Simulation summary

According to rev-vdW-DF2, the reaction H2O* + F* → HF* + OH* on Ru(0001) precovered with 11.8 F per nm² (lateral cell area: 1.02 nm²) (remark: this method missed its lab check on clean surfaces' barriers; it binds differently on the clean surface) has a change in transition-state energy from the clean surface, with both energies relative to the gas of 0.78 eV. At the r2SCAN+rVV10//rev-vdW-DF2 level, H transfer from adsorbed CH3OH to the surface, leaving adsorbed CH2OH, on Ir(111) already bearing 1.9 MeCp ligands per square nanometer (lateral cell area: 1.61 nm²) (remark: the same calculation in rev-vdW-DF2 missed its lab check on clean surfaces' barriers; it binds differently on the clean surface; the clean surface's cell may differ in width) shows a change in transition-state energy from the clean surface, with both energies relative to the gas of 0.22 eV. At the r2SCAN+rVV10//rev-vdW-DF2 level, Mo((CH3)3CN)2Cl2* → Mo((CH3)3CN)Cl2* + (CH3)3CN* on Mo(110) with 24.0 B nm⁻² preadsorbed (lateral cell area: 1.75 nm²) (remark: the same calculation in rev-vdW-DF2 missed its lab check on clean surfaces' barriers; the barrier may be far too high, as the path may not begin at the reactant's lowest pose; the search may have missed a lower arrangement of the layer; the clean surface was searched harder than the layer) shows a change in transition-state energy from the clean surface, with both energies relative to the gas of 4.47 eV.